Calculated properties

1. amorphous In2O3, In atom (bonded to 6 O; 3.95 Å from the defect) at an O vacancy with one H 2.6 Å away (charge -1; as H on metal; the missing O was bonded to 4 In; the metals nearest to the vacant site are In at 1.8 Å, In at 2.1 Å, In at 2.3 Å, In at 3.0 Å and In at 3.9 Å): LAK on r²SCAN geometries (remark: such values missed their lab check, which had only other elements; a learned potential made the glass; it may ionize in a larger cell; metals trap two of the electrons, and in HSE06 such forms are almost never as stable as charge +1) indium-115 quadrupolar coupling C_Q -137 MHz
2. In-Ga-Zn oxide (amorphous, 3:1:2 metal atomic ratio), In atom (bonded to 5 O and 1 H; to 6 O without the defect; 2.04 Å from the defect) at an O vacancy holding one H (charge +1; as H on metal; the missing O was bonded to 1 In and 2 Zn; nearest metals Zn at 1.9 Å, Zn at 2.0 Å, In at 2.1 Å, In at 3.3 Å and Ga at 3.4 Å): HSE06 on r²SCAN geometries (remark: such values missed their lab check, which had only other elements; a learned potential made the glass; the sign means little, as η is near 1) indium-115 quadrupolar coupling C_Q 50 MHz
3. In-Ga-Zn oxide (amorphous, 2:3:1 metal atomic ratio), In atom (bonded to 4 O; to 5 O without the defect; 2.36 Å from the defect) at an O vacancy (charge 0; the missing O was bonded to 2 In, 1 Ga and 1 Zn; nearest metals Zn at 1.6 Å, Ga at 1.7 Å, In at 2.4 Å, In at 2.6 Å and In at 3.5 Å): LAK on r²SCAN geometries (remark: such values missed their lab check, which had only other elements; a learned potential made the glass) indium-115 quadrupolar coupling C_Q -297 MHz
4. amorphous In-Zn mixed oxide with a molar In-to-Zn ratio of 5:1, In atom (bonded to 6 O at 2.11 to 2.44 Å), defect-free, quenched sample 4: r²SCAN with semicore states (remark: such values missed their lab check, which had only other elements; a learned potential made the glass) indium-115 quadrupolar coupling C_Q 185 MHz
5. amorphous In-Ga-Zn oxide (In:Ga:Zn = 3:1:1), In atom (bonded to 6 O at 2.05 to 2.45 Å), defect-free, quenched sample 5: r²SCAN with semicore states (remark: such values missed their lab check, which had only other elements; a learned potential made the glass) indium-115 quadrupolar coupling C_Q -420 MHz
6. amorphous In-Zn mixed oxide with a molar In-to-Zn ratio of 2:1, In atom (bonded to 6 O; 3.66 Å from the defect) at interstitial H (charge -1; as a hydroxyl; nearest metals Zn at 2.5 Å, In at 2.5 Å, Zn at 2.5 Å, In at 2.9 Å and Zn at 3.1 Å): r2SCAN (remark: such values missed their lab check, which had only other elements; a learned potential made the glass; it may ionize in a larger cell; metals trap two of the electrons, and in HSE06 such forms are almost never as stable as charge +1) indium-115 quadrupolar coupling C_Q 182 MHz, quadrupolar asymmetry parameter ηQ 0.05
7. amorphous In-Ga mixed oxide with a molar In-to-Ga ratio of 1:1, In atom (bonded to 5 O; to 6 O without the defect; 2.70 Å from the defect) at an O vacancy (charge +2; the missing O was bonded to 3 In and 1 Ga; nearest metals In at 2.4 Å, In at 2.5 Å, Ga at 2.7 Å, In at 2.7 Å and Ga at 3.2 Å): r2SCAN (remark: such values missed their lab check, which had only other elements; a learned potential made the glass; the structure isn't a minimum in HSE06) indium-115 quadrupolar coupling C_Q -119 MHz, quadrupolar asymmetry parameter ηQ 0.72
8. In-Ga-Zn oxide (amorphous, 10:1:1 metal atomic ratio), In atom (bonded to 5 O and 1 H; to 5 O without the defect; 1.99 Å from the defect) at an O vacancy holding one H (charge -1; as H on metal; the missing O was bonded to 3 In and 1 Zn; nearest metals In at 2.1 Å, In at 2.1 Å, Zn at 2.2 Å, In at 2.6 Å and Zn at 3.7 Å): HSE06 on r²SCAN geometries (remark: such values missed their lab check, which had only other elements; a learned potential made the glass; it may ionize in a larger cell; metals trap two of the electrons, and in HSE06 such forms are almost never as stable as charge +1) indium-115 quadrupolar coupling C_Q -324 MHz
9. amorphous In-Ga-Zn oxide (In:Ga:Zn = 4:1:1), In atom (bonded to 6 O; 3.80 Å from the defect) at an O vacancy (charge 0; the missing O was bonded to 4 In; nearest metals In at 1.8 Å, In at 2.0 Å, In at 2.4 Å, In at 2.7 Å and In at 3.6 Å): LAK on r²SCAN geometries (remark: such values missed their lab check, which had only other elements; a learned potential made the glass; it may ionize in a larger cell) indium-115 quadrupolar coupling C_Q 112 MHz
10. amorphous In-Ga-Zn oxide (In:Ga:Zn = 3:2:1), In atom (bonded to 6 O; 3.50 Å from the defect) at an O vacancy (charge 0; the missing O was bonded to 2 In and 2 Ga; nearest metals Ga at 1.7 Å, Ga at 1.8 Å, In at 2.0 Å, In at 2.4 Å and In at 3.5 Å): r2SCAN (remark: such values missed their lab check, which had only other elements; a learned potential made the glass; includes a lasting rearrangement of the glass) indium-115 quadrupolar coupling C_Q 161 MHz, quadrupolar asymmetry parameter ηQ 0.61
11. amorphous In-Ga oxide (In:Ga = 2:1), In atom (bonded to 5 O; to 4 O without the defect; 3.37 Å from the defect) at interstitial H (charge -1; as H on metal; nearest metals In at 1.7 Å, In at 2.7 Å, In at 2.9 Å, In at 3.3 Å and In at 3.4 Å): HSE06 on r²SCAN geometries (remark: such values missed their lab check, which had only other elements; a learned potential made the glass; usually not the lowest form at this charge; includes a lasting rearrangement of the glass; the sign means little, as η is near 1) indium-115 quadrupolar coupling C_Q -164 MHz
12. amorphous In-Zn mixed oxide with a molar In-to-Zn ratio of 1:1, In atom (with a share of the trapped electrons; neighbours O at 2.07, 2.10 and 2.19 Å; nearest metal In at 2.92 Å; 1.41 Å from the defect) at an O vacancy (charge 0; the missing O was bonded to 4 In; nearest metals In at 1.4 Å, In at 2.0 Å, In at 2.4 Å, In at 2.5 Å and Zn at 3.3 Å): r2SCAN (remark: such values missed their lab check, which had only other elements; a learned potential made the glass) indium-115 quadrupolar coupling C_Q -209 MHz, quadrupolar asymmetry parameter ηQ 0.78
13. In-Ga-Zn oxide (amorphous, 5:1:3 metal atomic ratio), In atom (bonded to 6 O; 3.36 Å from the defect) at an O vacancy (charge +2; the missing O was bonded to 1 In, 1 Ga and 1 Zn; nearest metals Ga at 1.8 Å, Zn at 2.1 Å, In at 2.4 Å, Zn at 3.3 Å and In at 3.4 Å): LAK on r²SCAN geometries (remark: such values missed their lab check, which had only other elements; a learned potential made the glass) indium-115 quadrupolar coupling C_Q 207 MHz
14. amorphous In-Zn mixed oxide with a molar In-to-Zn ratio of 1:2, In atom (bonded to 5 O at 2.08 to 2.30 Å), defect-free, quenched sample 4: LAK on r²SCAN geometries (remark: such values missed their lab check, which had only other elements; a learned potential made the glass) indium-115 quadrupolar coupling C_Q -148 MHz